MACE-MPA-0 (machine-learned potential) predicts that Zr3PtCu2Al3 (P-62m, hexagonal) has a C44 of 74.62 GPa, a VRH Poisson's ratio of 0.295, a polycrystalline longitudinal elastic wave velocity vl of 5.093 km/s, a speed of sound (shear waves, polycrystal) of 2.747 km/s and an elastic Debye temperature θD of 353.2 K.
PBEsol gives CrGe4 (Im-3m, cubic) a formation enthalpy of 0.2 eV per atom.
PET-MAD-S 1.6 (machine-learned potential) predicts that ZrTiSn (P4/nmm, tetragonal) has an average volume per atom of 21 Å³/atom.
HSE06 gives Sc2ZrGaC (P4/mmm, tetragonal) (same cell size and shape as Sc2TiGaC) (remark: without LO-TO splitting) a top zone-centre optical mode of 801 cm⁻¹.
r2SCAN+rVV10 gives Zr2CuP (Amm2, orthorhombic) a formation enthalpy of -1.0 eV per atom.
r²SCAN predicts that NbInPb (Cmcm, orthorhombic) (remark: without LO-TO splitting) has a top zone-centre optical mode of 188 cm⁻¹.
HSE06 gives FrCsTiCl6 (F-43m, cubic) an average volume per atom of 33 Å³/atom.
PBEsol gives AgPbSeF (P4/nmm, tetragonal) (under biaxial strain of -1.5% in the (001) plane, other dimensions fixed) (remark: without LO-TO splitting) a top zone-centre optical mode of 258 cm⁻¹.